First-principles data

At the MACE-MPA-0 (machine-learned potential) level, a neutral missing O atom (v$_{O}$) (next to 2 Sc) in Ba$_{3}$Sc$_{2}$ZrO$_{9}$ (space group P$\bar{3}$m1) (supercell size: 30 atoms, reference: pure elements) shows a formation enthalpy of -0.28 eV.
According to PBEsol+D3(BJ), neutral B on the Al site (B$_{Al}$) in AlBN$_{2}$ (space group R3m) (supercell size: 52 atoms, reference: pure elements) has a formation enthalpy of -0.45 eV.
According to DFT-LDA, a neutral missing Cd atom (v$_{Cd}$) in OsCd$_{2}$C$_{6}$N$_{6}$ (space group P$\bar{3}$1m) (supercell size: 30 atoms, reference: pure elements) (remark: doubtful: it includes the strain energy of another functional's geometry) has a formation enthalpy of 5.49 eV.
At the hybrid DFT (HSE06) level, neutral Ba on the La site (Ba$_{La}$) (site 1 of 2) in BaLa$_{5}$S$_{8}$ (space group I$\bar{4}$) (supercell size: 28 atoms, reference: pure elements) (remark: doubtful: it includes the strain energy of another functional's geometry) shows a formation enthalpy of -0.21 eV.
At the hybrid DFT (HSE06) level, neutral interstitial Sn (Sn$_{i}$) in Pb$_{2}$CdSn$_{3}$S$_{6}$ (space group P$\bar{1}$) (supercell size: 36 atoms, reference: pure elements) (remark: doubtful: it includes the strain energy of another functional's geometry) shows a formation enthalpy of 3.18 eV.
At the SevenNet-l3i5 (machine-learned potential) level, a neutral missing Si atom (v$_{Si}$) (next to 3 Ni and 6 Ta) in TaNiSi (space group P$\bar{6}$2m) (supercell size: 27 atoms, reference: pure elements) shows a formation enthalpy of 2.65 eV.
According to DFT (PBEsol), a neutral Te-on-Ga antisite in In3GaTe4 (space group Cmmm) (32-atom cell, from the pure elements) has a formation enthalpy of 0.72 eV.
According to WC, a neutral Au vacancy in Ca3LaAu4 (space group Im-3m) (32-atom cell, from the pure elements) (remark: doubtful: it includes the strain energy of another functional's geometry) has a formation enthalpy of 1.73 eV.
According to r2SCAN+rVV10, a neutral missing O atom (v$_{O}$) (2-fold site) in BaCaTa$_{2}$O$_{6}$ (space group P4/mmm) (supercell size: 30 atoms, reference: pure elements) (remark: doubtful: a label or description may not fit the structure that was computed) has a formation enthalpy of 5.44 eV.
According to PET-OMat-S (machine-learned potential), a neutral Br vacancy in a sheet of AgBrCl (36-atom cell, from the pure elements) has a formation enthalpy of 0.63 eV.
According to DFT (r2SCAN), neutral Cu on the Mg site (Cu$_{Mg}$) in Mg$_{2}$ScCu$_{9}$ (space group C2/m) (supercell size: 36 atoms, reference: pure elements) has a formation enthalpy of 0.81 eV.
According to MACE-MPA-0 (machine-learned potential), a neutral missing Fe atom (v$_{Fe}$) (next to 3 Fe, 1 Mn and 8 Ni) in Mn$_{2}$Fe$_{3}$Ni$_{5}$ (space group P2/m) (supercell size: 30 atoms, reference: pure elements) has a formation enthalpy of 1.57 eV.
According to rMS-RPBEl, a neutral Nb vacancy in ZrNbMn4 (space group F-43m) (24-atom cell, from the pure elements) (remark: doubtful: it includes the strain energy of another functional's geometry) has a formation enthalpy of 3.96 eV.
At the hybrid DFT (HSE06) level, neutral Sc on the Ge site (Sc$_{Ge}$) in Sc$_{3}$FeIn$_{3}$Ge$_{2}$ (space group P31m) (supercell size: 27 atoms, reference: pure elements) (remark: doubtful: it includes the strain energy of another functional's geometry) shows a formation enthalpy of 3.64 eV.
At the DFT (r2SCAN) level, a neutral missing P atom (v$_{P}$) (site 2 of 4) in Ga$_{3}$Al$_{3}$P$_{4}$As$_{2}$ (space group Cm) (supercell size: 36 atoms, reference: pure elements) shows a formation enthalpy of 4.47 eV.
According to DFT (PBEsol), neutral Rh on the Nb site (Rh$_{Nb}$) in NbRhNi$_{4}$ (space group F$\bar{4}$3m) (supercell size: 24 atoms, reference: pure elements) has a formation enthalpy of 2.48 eV.
At the DFT (r2SCAN) level, a neutral O vacancy (site 2 of 3) in Ca3ZnO4 (space group Pmn21) (32-atom cell, from the pure elements) shows a formation enthalpy of 5.50 eV.
According to MACE-MPA-0 (machine-learned potential), a neutral Mo-on-Li antisite (site 1 of 2) in LiMoS2 (space group P-1) (32-atom cell, from the pure elements) has a formation enthalpy of 2.95 eV.
At the hybrid DFT (HSE06) level, neutral Li on the Na site (Li$_{Na}$) in NaLi$_{2}$InF$_{6}$ (space group R3) (supercell size: 40 atoms, reference: pure elements) (remark: doubtful: it includes the strain energy of another functional's geometry) shows a formation enthalpy of -0.19 eV.
At the DFT (PBEsol) level, a neutral missing Se atom (v$_{Se}$) (site 2 of 2) in ordered ZnS$_{0.25}$Se$_{0.75}$ (space group I$\bar{4}$2m) (supercell size: 32 atoms, reference: pure elements) shows a formation enthalpy of 3.40 eV.
At the DFT (r2SCAN) level, a neutral missing La atom (v$_{La}$) in BaLaBi (space group I4/mmm) (supercell size: 30 atoms, reference: pure elements) shows a formation enthalpy of 0.70 eV.
According to PET-MAD-S 1.6 (machine-learned potential), a neutral missing Ru atom (v$_{Ru}$) in Sc$_{3}$RuAg$_{2}$ (space group P4/mmm) (supercell size: 24 atoms, reference: pure elements) has a formation enthalpy of 2.00 eV.
According to DFT (r2SCAN), neutral Mg on the Ba site (Mg$_{Ba}$) in BaSrMg$_{2}$Si$_{2}$ (space group P4mm) (supercell size: 24 atoms, reference: pure elements) has a formation enthalpy of 1.80 eV.
According to hybrid DFT (HSE06), a neutral missing Hf atom (v$_{Hf}$) in HfTiN (space group P3m1) (supercell size: 27 atoms, reference: pure elements) (remark: doubtful: it includes the strain energy of another functional's geometry) has a formation enthalpy of 3.76 eV.